crystal & case & theory & remark & result \\
\hline
WCl$_{5}$ adsorbed on CH$_{3}$-terminated Si(111), with one CH$_{3}$ on each top Si atom & associative (non-dissociative) adsorption at 0.87 nm⁻² & r²SCAN+rVV10 & the gap nearly closes, so it's sensitive to the cell and method & shortest nonbonded distance from adsorbate Cl to surface H 2.95 Å; largest change in W-Cl bond length on adsorption 0.034 Å \\
SiHCl$_{3}$ at the H-terminated 4H-SiC(0001) surface, one H atom per topmost Si & associative (non-dissociative) adsorption at 1.02 nm⁻² & r²SCAN+rVV10 & - & shortest nonbonded distance from adsorbate Cl to surface H 3.15 Å; largest change in Si-Cl bond length on adsorption 0.001 Å; largest change in Si-H bond length on adsorption 0.001 Å \\